Computed values

Within r2SCAN, dangling bond on a silicon atom with two Si and one O nearest neighbors, in the vicinity of the SiO₂/Si(001) interface (1.2 Å into the Si from interface 1, total charge 0, reaction: Si-H + HCl → Si-Cl + H2) (remark: one path at one site in one model; not checked against measurements) is found to have a transition state (TS) energy with the non-interacting neutral passivated defect and HCl gas molecule as the reference of 1.41 eV, a final-state energy E_FS measured from the neutral passivated site and gas-phase HCl at infinite separation of -0.85 eV and a ΔE of reaction, isolated reactants to isolated products of -0.83 eV.